DFT results

CN surface species on an Al3Ta(110) slab with aluminum termination by RPBE//rev-vdW-DF2 (remark: the same calculation in rev-vdW-DF2 missed its lab check) → formation energy relative to CH4(g), NH3(g) and H2(g) 2.85 eV
isolated P⁰–Nb⁰ atom pair, lowest-energy state found, zero impact parameter, as a function of c.m. collision energy by scalar-relativistic LDA (remark: not checked against measurements) → distance of closest approach r_0 at E = 1 eV 1.631 Å, distance of closest approach r_0 at E = 3 eV 1.581 Å, distance of closest approach r_0 at E = 10 eV 1.459 Å, distance of closest approach r_0 at E = 30 eV 1.265 Å, distance of closest approach r_0 at E = 100 eV 1.014 Å, distance of closest approach r_0 at E = 300 eV 0.768 Å
Ni interstitial in a-Si3N4, charge state +2, E_F at midgap, averaged over the lowest-energy site of each cell by DFT-r2SCAN (remark: not checked against measurements; a learned potential made the glass; the guest binds to a flaw of the glass in some cells) → dissolution energy relative to bulk Ni 2.54 eV, solution energy with a gas-phase Ni atom as reference -2.05 eV
Ba-doped, O-deficient tetragonal Hf0.5Zr0.5O2 (P42/nmc) with Ba on 3.12% of cation sites and compensating vacancies on 1.56% of O sites, -2% biaxial strain relative to the polar phase's (001) plane, lowest-energy orientation for this phase, one Zr16Hf15BaO63 SQS cell by r2SCAN+rVV10 (remark: the tetragonal cell is distorted, and is tetragonal only on average) → ECN(O) 3.4, mean bond distance of O to its bonded neighbours 2.137 Å
alpha-gallium(III) nitride, complex formed by a F substitutional on N and a P substitutional on N, charge state +2 by DFT-r2SCAN (remark: such values missed their lab check) → initial-state N 1s core-level binding-energy shift relative to the perfect crystal, averaged over 2 atoms 3.5 Å from the defect center 0.98 eV, initial-state N 1s core-level binding energy shift relative to the pristine crystal for an atom 3.9 Å from the defect center 0.98 eV, initial-state N 1s core-level binding-energy shift relative to the perfect crystal, averaged over 2 atoms 4.1 Å from the defect center 0.92 eV, initial-state N 1s core-level binding-energy shift relative to the perfect crystal, averaged over 2 atoms 4.5 Å from the defect center 0.88 eV
t-HfO2 (110) slab in vacuum (P42/nmc, 6 cation layers), orientation given for a 3.6 × 3.6 × 5.2 Å bulk cell, each surface carrying 1 adsorbed HCl per 26 Å² by r2SCAN+rVV10 (remark: not checked against measurements; the film left that phase as it relaxed, and what it became depends on the search) → surface excess stress per side of the slab, parallel to the 5.04 Å cell axis (negative if compressive) -6.33 N/m, surface excess stress per side of the slab, at right angles to the 5.04 Å cell axis (negative if compressive) 1.02 N/m, absolute excess shear stress per surface along the 5.04 Å lattice vector 1.98 N/m
the reaction N(CH3)2* → CH3NCH2* + H* on C54-TiSi2(111) by non-spin-polarized r2SCAN+rVV10//rev-vdW-DF2 (remark: the same calculation in rev-vdW-DF2 missed its lab check; these minima needn't be the lowest) → forward reaction barrier relative to the local minimum directly before the TS 1.286 eV, reverse barrier from the local minimum just after the transition state 0.745 eV
parallel-stacked bilayer WS2 in AbA AbA registry, compressive normal stress of 0.5 GPa across the layers, letters run bottom to top, capital letters denote anions by DFT (LDA) (remark: not checked against measurements) → generalized stacking fault energy (enthalpy) relative to AbA BcB 82.59 meV per unit cell, perpendicular distance between facing atomic planes of neighbouring layers 3.568 Å
SiO2 on Si(001) (model 2), Si atom (bonded to 4 Si at 2.32 to 2.40 Å; 1.2 Å into the Si from the interface) in a stack by HSE06 ΔSCF (remark: atoms' shifts narrowly missed their lab check; one small model of the interface; the frozen core made Si's shifts 12% too large in test molecules) → Si 2p chemical shift from the average binding energy in the bulk-like region of the elemental Si -0.09 eV
interstitial H in amorphous In-Ga-Zn oxide (In:Ga:Zn = 10:1:1), 177-atom sample no. 2 by HISS (remark: a learned potential made the glass; the activation energy is too high, to judge by measurements) → E_m (long-range, from the deepest site), q = +1 1.93 eV
hydroxylated monoclinic ZrO2(-111), with 4.5 bridging OH per nm², reaction O-H* + Zr(NMe2)4 → O-Zr(NMe2)3* + HNMe2 (first ligand exchange), 1.33 nm² cell by transition-state theory on ωB97M-V//r2SCAN+rVV10 (remark: r2SCAN+rVV10 missed its lab check on barriers; a higher saddle may lie on the way; a lower path may exist) → log10 k (s⁻¹) for barrier crossing from the adsorbed state, 100 °C 7.5, log10 k (s⁻¹) for barrier crossing from the adsorbed state, 200 °C 8.7, log10 k (s⁻¹) for barrier crossing from the adsorbed state, 300 °C 9.5, log10 k (s⁻¹) for barrier crossing from the adsorbed state, 400 °C 10.0
gaseous Si(OH), name: hydroxosilicon by ωB97X-D3(BJ) → r(Si-O) 1.652 Å
α-cristobalite SiO2(101) with 4.9 single silanols per nm², band of the symmetric C-H stretch of CH3 bonded to N (2 modes per cell) at the reacting site after the step O-H* + SiMe2(NMe2)2 → O-SiMe2(NMe2)* + HNMe2, 1.6 nm² cell by DFT-PBEsol (remark: not checked against measurements; the product may have lower forms; rough, from few k-points) → IR band intensity per simulation cell (sum over both field directions parallel to the surface) 30 km/mol
CH3N(C)CH2* + O* -> CH3N(C)CH* + OH* on Ru (0001) by RPBE//rev-vdW-DF2 (remark: not checked against measurements) → ΔE_rxn (species adsorbed separately) 0.73 eV
the gas-phase reaction cyclo[CH(CH(CH3)2)CH2CH2CH(CH3)CH2CH2] → cyclo[C(CH3)CH2CH2CH(CH(CH3)2)CH2CH] + H2 by ωB97M-V//PBE0-D3(BJ) (remark: not checked against measurements) → molar enthalpy of reaction at 298 K 109.5 kJ/mol
diamond-cubic germanium, W substitutional, global-minimum configuration found for each charge state by DFT-HSE06 (remark: the spin is unsure) → ε(0/-1) − E_VBM at ΔV/V = -1.5% (hydrostatic) 0.715 eV, ε(0/-1) − E_VBM at -2% (001) biaxial strain, lowest-energy orientation 0.576 eV